DFT results

We ran DFT (LDA) on MgBeC4 (space group Cmmm, No. 65) (remark: doubtful) and found that its effective mass of electrons is 0.47 m₀.
When ZnLi2SiS4 (space group Pmn2_1, No. 31) is calculated with DFT-r2SCAN, the effective mass of electrons is 0.31 m₀.
When TlCdInI2Br4 (space group C2, No. 5) is calculated with DFT-PBEsol, the effective mass of electrons is 0.73 m₀.
We ran DFT-r2SCAN on NbOsBi (space group F-43m) and found that its effective mass of electrons is 0.33 m₀.